First-principles data

- wurtzite copper(I) chloride: GFN1-xTB (tight binding) hole mass (harmonic mean over directions) 2.658 m_e; vs experiment: CuCl (F-43m): hole mass 2 m_e
- GeSiN2O (Cm), -0.75% biaxial strain in the (100) plane: PBEsol hole mass (harmonic mean over directions) 1.782 m_e, energy relative to the unstrained cell 1.473 meV/atom, mean in-plane stress, positive in tension -2.211 GPa
- GaAs (gallium arsenide): r²SCAN hole mass (harmonic mean over directions) 0.117 m_e; vs experiment: hole mass 0.48 m_e
- BaPbTi2O6 (I4mm): LDA hole mass (harmonic mean over directions) 0.853 m_e
- ScAlO3 (scandium aluminate) (C2/c): PW91 hole mass (harmonic mean over directions) 0.945 m_e, energy relative to the R-3c structure -0.10 meV/atom
- RbCdGeAs2 (P-1), -1.2% uniaxial strain along [100]: PBE (remark: doubtful) hole mass (harmonic mean over directions) 0.812 m_e
- calcite-type scandium borate: PBEsol hole mass (harmonic mean over directions) 1.621 m_e
- Li4NH (lithium nitride hydride) (I41/a), +2% biaxial strain in the (100) plane: r²SCAN hole mass (harmonic mean over directions) 2.494 m_e, energy relative to the unstrained cell 2.154 meV/atom, mean in-plane stress, positive in tension 1.937 GPa